DFT results

1. Cs2CoCl5F in I4mm: LDA+U (remark: doubtful: it includes the strain energy of another functional's geometry) formation energy referenced to the Fm-3m phases of Cs<sub>2</sub>CoF<sub>6</sub> and Cs<sub>2</sub>CoCl<sub>6</sub> 32.23 meV per atom